Simulation summary

cubic C3La4 in I-43d by HSE06 → computed direct gap E_g^dir 0.87 eV
orthorhombic GaN6P3 in Fdd2 by r2SCAN → highest principal lattice thermal conductivity (LTC) at room temperature from an r2SCAN phonon BTE calculation 28.13 W/mK
Be2Ge3O8 in Pmn21 by r2SCAN → compression modulus 222 GPa
orthorhombic O6RbTaTe in Imma by r2SCAN → cell volume per atom 15.1 Å^3/atom
monoclinic Ge2SnTe3 in Cm by AMSET without the carriers' screening of phonons (r2SCAN's bands fitted to HSE06's, with spin-orbit coupling) → thermoelectric power from AMSET for 10¹⁹ electrons/cm³ at 900 K -352 uV/K, inverse electron lifetime due to polar phonons in the impurity-free crystal at 900 K 47.5 per ps, Fröhlich scattering fraction for electrons in the impurity-free crystal at 900 K 70 %, electrical conductivity σ calculated with AMSET for 10¹⁹ cm⁻³ electron doping at 900 K 215 S/cm
orthorhombic CuLuO3 in Pnma by r2SCAN+U with independent particles and r2SCAN+U's gap → polarization anisotropy of the absorption onset 0.04 eV, ion-clamped dielectric constant within the independent-particle approximation (IPA) 11.09, absorption coefficient at 589 nm 42.73 per μm, theoretical maximum solar cell efficiency for a film 50 nm thick 28.5 %
tetragonal NbO5W in P4/n by r2SCAN+U (remark: without LO-TO splitting) → highest Γ-point phonon frequency 937 cm-1
orthorhombic perovskite CaO3V by HSE06, on the structure from r2SCAN+U, of the electrons alone, at long wavelengths → refractive index n 2.406, linear birefringence 0.116